First-principles data

With r²SCAN, we obtain for substitutional P on the Al sublattice at the Σ3 (112)/[1-10] STGB in L1_2 Al3Sc (substituting on the most open Al site, one solute atom per 1.64 nm²) (remark: not checked against measurements) a segregation energy relative to a substitutional site in bulk Al3Sc (negative = favorable segregation) of -0.46 eV.